Computed values

| Compound | System | Theory | Remark | Result |
|---|---|---|---|---|
| a-Si<sub>3</sub>N<sub>4</sub> with an areal density of 4.3 per nm² for NH<sub>2</sub> and 4.3 per nm² for NH | (cyclopentadienyl)tris(dimethylamido)hafnium adsorbed on a full inhibitor layer of methanesulfonic acid (bound by MeSO3H + NH2* → CH3SO3* + NH3; 3.4 per nm²), slab cell with a surface area of 1.16 nm² | transition-state theory on ωB97M-V//r2SCAN+rVV10 | not checked against measurements; one patch of a glass that a learned potential made; the slab has a lower form; with estimated vibrations | Arrhenius activation energy of molecular desorption (250 °C) 0.81 eV; log10 of the rate constant of molecular desorption in s⁻¹ (150 °C) 9.5; log10 of the rate constant of molecular desorption in s⁻¹ (250 °C) 11.3; log10 of the rate constant of molecular desorption in s⁻¹ (350 °C) 12.6 |
| a-MoO<sub>3</sub> surface (4.1 OH nm⁻²) representing the native oxide of molybdenum | MoCl5 adsorbed on a full inhibitor layer of aniline (bound by aniline + OH* → C6H6N* + H2O; 2.7 per nm²), less one molecule per cell,, slab cell with a surface area of 1.46 nm² | transition-state theory on rev-vdW-DF2//r2SCAN+rVV10 | not checked against measurements; one patch of a glass that a learned potential made; with estimated vibrations | Arrhenius activation energy of molecular desorption (400 °C) 1.51 eV; log10 of the rate constant of molecular desorption in s⁻¹ (250 °C) 2.7; log10 of the rate constant of molecular desorption in s⁻¹ (400 °C) 6.0; log10 of the rate constant of molecular desorption in s⁻¹ (550 °C) 8.1 |
| TiN(100) (clean surface) | RuO4 adsorbed on a full inhibitor layer of 1,3-dimethylimidazol-2-ylidene (bound by IMe → C5H7N2* + ½ H2; 3.4 per nm²), less one molecule per cell,, slab cell with a surface area of 1.78 nm² | transition-state theory on rev-vdW-DF2//r2SCAN+rVV10 | not checked against measurements; its electronic state is in doubt; with estimated vibrations | Arrhenius activation energy of molecular desorption (250 °C) 6.15 eV; log10 of the rate constant of molecular desorption in s⁻¹ (150 °C) -55.5; log10 of the rate constant of molecular desorption in s⁻¹ (250 °C) -41.4; log10 of the rate constant of molecular desorption in s⁻¹ (350 °C) -31.9 |
| bare Cu(111) | trimethylaluminium adsorbed, 0.88 nm² cell | transition-state theory on optB88-vdW//r2SCAN+rVV10 | not checked against measurements | Arrhenius activation energy of molecular desorption (250 °C) 0.69 eV; log10 of the rate constant of molecular desorption in s⁻¹ (150 °C) 8.8; log10 of the rate constant of molecular desorption in s⁻¹ (250 °C) 10.4; log10 of the rate constant of molecular desorption in s⁻¹ (350 °C) 11.5; log10 of the rate constant of molecular desorption in s⁻¹ (450 °C) 12.2 |